## P4/nmm LaOF(100) on I-42d CuGaSe2(101), fit 2
r2SCAN+rVV10 results
work of interfacial separation: 0.711 J/m²
shortest interatomic distance across the interface: 1.82 Å
interface dipole potential step ΔV: -1.93 eV